Calculated properties

According to rev-vdW-DF2, an ordered monolayer of the carboxylic acid C11H5F17O2 (R-COOH → RCOO* + ½ H2, R = 1H,1H,2H,2H-perfluorodecyl) on bare (111)-oriented silver surface (areal density 2.32 nm⁻², 1-molecule supercell) (remark: this kind of calculation missed its lab check; such tilts were far too large) has a tilt of the tails from the surface normal of 55 degrees.

According to rev-vdW-DF2, an ordered monolayer of the sulfonic acid C10H5F17O3S (R-SO3H → RSO3* + H*, R = 1H,1H,2H,2H-perfluorodecyl, H* on a surface anion) on clean monoclinic HfO<sub>2</sub>(001) (areal density 3.79 nm⁻², 1-molecule supercell) (remark: this kind of calculation missed its lab check; such tilts were far too large) has a tilt of the tails from the surface normal of 21 degrees.